Q: What does PBE give for the manganese selenide(001) surface (Fm3̄m) (5.1 Å thick layer)?
A: The average DOS within approximately ±0.2 eV of the Fermi level is 0.726 states/eV per atom, the spin polarization near E_F is -1.74 % and the largest single-site spin moment (m_max) is 3.864 μB.

Task: estimate the r²SCAN result for TiTaSi₂ (P6̄m2).
Answer: average DOS within approximately ±0.2 eV of the Fermi level 0.378 states/eV per atom and average v_F 7.292 10⁵ m/s

Q: What does PBE give for the lanthanum nickel carbide(010) surface (Amm2) (4.6 Å thick layer)?
A: The average DOS within approximately ±0.2 eV of the Fermi level is 0.740 states/eV per atom.

Q: What does LDA give for the FeB-type hafnium monosilicide(010) surface (7.6 Å thick layer)?
A: The average DOS within approximately ±0.2 eV of the Fermi level is 0.491 states/eV per atom.

Task: estimate the PBEsol result for the MoPt2-type VPt₂(001) surface (Immm) (12.6 Å thick layer).
Answer: average DOS within approximately ±0.2 eV of the Fermi level 1.168 states/eV per atom

Task: estimate the AM05 result for MoNiSi (F-43m).
Answer: average DOS within approximately ±0.2 eV of the Fermi level 1.125 states/eV per atom, average v_F 1.969 10⁵ m/s, spin polarization near E_F 19.17 % and largest single-site spin moment (m_max) 0.925 μB

Q: What does PW91 give for a 2D sheet of VSnS₄ (C2/m) (2-layer)?
A: The average DOS within approximately ±0.2 eV of the Fermi level is 0.417 states/eV per atom, the spin polarization near E_F is 59.50 % and the largest single-site spin moment (m_max) is 0.694 μB.

Q: What does PBE give for the FeSi-type manganese monosilicide(001) surface (6.8 Å thick layer)?
A: The average DOS within approximately ±0.2 eV of the Fermi level is 0.591 states/eV per atom, the spin polarization near E_F is -33.78 % and the largest single-site spin moment (m_max) is 2.721 μB.